{"formula": "CrTi₂ZrN₄", "sg": "No. 160", "case": "(112̄0)-oriented surface, 7.6 Å thin film", "xc": "GGA-PBEsol", "remark": "doubtful: the result may have an error that comes from the set-up or the analysis", "maximum site-projected spin moment [μ_B]": 1.889}